Calculated properties

We ran transition-state theory on rev-vdW-DF2//r2SCAN+rVV10 on ZrCl4 adsorbed on a full inhibitor layer of butanethiol (bound by BuSH + OH* → C4H9S* + H2O; 3.3 per nm²) on non-crystalline HfO<sub>2</sub> with 6.7 surface OH groups per square nanometer (1.19 nm² supercell, gas pressure 10 Pa) (remark: not checked against measurements; one patch of a glass that a learned potential made; with estimated vibrations) and found that its log10 of the equilibrium fractional coverage by the intact molecule, ignoring reactions (250 °C) is -2.4.